DFT results

crystal & system & theory & remark & result \\
\hline
substitutional In on one Si site 0.4 Å below the Si-terminated TaSi$_{2}$(10$\bar{1}$2) surface & - & RPBE on rescaled rev-vdW-DF2 geometries & the same calculation in rev-vdW-DF2 missed its lab check on pure metals & substitution energy of In for Si (In referenced to gas-phase InH$_{3}$ minus 3/2 H$_{2}$, Si to solid Si) -1.47 eV; E$_{segr}$ from a like site at 4.2 Å depth to this site (negative if exothermic) -1.88 eV \\
substitutional Ti on one Sc site 2.6 Å below the Sc-terminated ScSi(010) surface & axes c < a < b & BEEF-vdW on rescaled rev-vdW-DF2 geometries & the same calculation in rev-vdW-DF2 missed its lab check on pure metals & substitution energy E$_{sub}$ (Ti on the Sc site, elemental solid reference states) 0.41 eV; E$_{segr}$ from a like site at 4.8 Å depth to this site (negative if exothermic) 0.01 eV \\
substitutional C at the Ti site 4.7 Å below the Si-terminated C54-TiSi$_{2}$(111) surface & carbon atom shifts off its nominal site on relaxing, crystal axes a < b < c & rev-vdW-DF2 & this method missed its lab check on pure metals; the clean surface is partly reconstructed; metastable, as a structure with a displaced host atom lies lower & substitutional defect formation energy (μ_C from gaseous CH$_{4}$ minus 2 H$_{2}$, μ_Ti from bulk solid Ti) 6.15 eV \\
S in place of one Ru atom 4.2 Å below the Ru/Si-terminated CsCl-type RuSi(110) surface & - & RPBE on rescaled rev-vdW-DF2 geometries & the same calculation in rev-vdW-DF2 missed its lab check on pure metals & substitution energy ΔE$_{sub}$ (S reservoir: H$_{2}$S gas minus H$_{2}$, Ru reservoir: solid Ru) 4.58 eV \\
O in place of one Si atom 0.4 Å below the Si-terminated NbSi2(10-12) surface & O relaxes off the site & rev-vdW-DF2 & this method missed its lab check on pure metals & substitution energy ΔE$_{sub}$ (O reservoir: H$_{2}$O gas minus H$_{2}$, Si reservoir: solid Si) -0.57 eV; E$_{segr}$ from a like site at 4.1 Å depth to this site (negative if exothermic) -3.15 eV \\
substitutional S at a site 3.8 Å below the Ir(100) surface & - & rev-vdW-DF2 & this method missed its lab check on pure metals; the real surface reconstructs, unlike this one & substitution energy ΔE$_{sub}$ (S reservoir: H$_{2}$S gas minus H$_{2}$, Ir reservoir: solid Ir) 2.45 eV \\
In in place of one Rh atom in the top plane of the stepped Rh(211) surface & - & rev-vdW-DF2 & this method missed its lab check on pure metals & substitution energy of In for Rh (In referenced to gas-phase InH$_{3}$ minus 3/2 H$_{2}$, Rh to solid Rh) -4.14 eV; E$_{segr}$ from a like site at 4.5 Å depth to this site (negative if exothermic) -2.01 eV \\
one magnesium atom incorporated on the cobalt sublattice of CoSi at 4.3 Å below the Co/Si-terminated (100) face & - & RPBE on rescaled rev-vdW-DF2 geometries & the same calculation in rev-vdW-DF2 missed its lab check on pure metals; the clean slab may be magnetic & substitution energy of Mg for Co relative to solid Mg and ferromagnetic bulk Co 2.24 eV \\
W substituting for one Mo atom at a depth of 2.4 Å in Si-terminated hexagonal MoSi$_{2}$(10$\bar{1}$1) & - & BEEF-vdW on rescaled rev-vdW-DF2 geometries & the same calculation in rev-vdW-DF2 missed its lab check on pure metals & substitution energy E$_{sub}$ (W on the Mo site, elemental solid reference states) 0.53 eV; E$_{segr}$ from a like site at 4.6 Å depth to this site (negative if exothermic) 0.03 eV \\
Al on Mo's site in amorphous MoN & mean over sites & RPBE on r²SCAN geometries & not checked against measurements; a learned potential made the glass & substitutional energy with respect to bulk aluminum and bulk molybdenum -0.25 eV \\
Al on Ti's site in amorphous TiN & mean over sites & RPBE on r²SCAN geometries & not checked against measurements; a learned potential made the glass & substitutional energy with respect to bulk aluminum and bulk titanium 1.35 eV \\
Pt in place of one Al atom 2.1 Å below the Al/Ni-terminated NiAl(110) surface & - & rev-vdW-DF2 & this method missed its lab check on pure metals & substitution energy E$_{sub}$ (Pt on the Al site, elemental solid reference states) 0.77 eV; E$_{segr}$ from a like site at 4.2 Å depth to this site (negative if exothermic) 0.15 eV \\
Si-terminated IrSi(011) slab with one Ru atom substituted for Si in its uppermost atomic plane & c > a > b cell setting & r²SCAN+rVV10 on rescaled rev-vdW-DF2 geometries & the same calculation in rev-vdW-DF2 missed its lab check on pure metals & substitution energy E$_{sub}$ (Ru on the Si site, elemental solid reference states) 3.01 eV \\
B in place of one Co atom 1.9 Å below the ferromagnetic Co(0001) surface & - & RPBE on rescaled rev-vdW-DF2 geometries & the same calculation in rev-vdW-DF2 missed its lab check on pure metals & B_Co defect formation energy with chemical potentials from gas-phase BH$_{3}$ minus 3/2 H$_{2}$ for B and the ferromagnetic elemental solid for Co 0.33 eV; E$_{segr}$ from a like site at 4.0 Å depth to this site (negative if exothermic) 0.08 eV \\
one fluorine atom incorporated on the aluminum sublattice of RhAl at 2.2 Å below the Al/Rh-terminated (110) face & off-site relaxation of F & BEEF-vdW on rescaled rev-vdW-DF2 geometries & the same calculation in rev-vdW-DF2 missed its lab check on pure metals & incorporation energy of F in place of Al (F supplied by gaseous HF minus ½ H$_{2}$, displaced atom going to crystalline Al) 4.93 eV; E$_{segr}$ from a like site at 4.3 Å depth to this site (negative if exothermic) 0.13 eV \\
substitutional Ta at a site 2.5 Å below the Cu(110) surface & - & rev-vdW-DF2 & this method missed its lab check on pure metals & substitution energy E$_{sub}$ (Ta on the Cu site, elemental solid reference states) 1.00 eV; E$_{segr}$ from a like site at 3.7 Å depth to this site (negative if exothermic) -0.19 eV \\